With HSE06@PBE, we obtain for trigonal Ga₂AlBN₄ in P3m1 (P = 8 GPa) a theoretical band gap of 4.68 eV.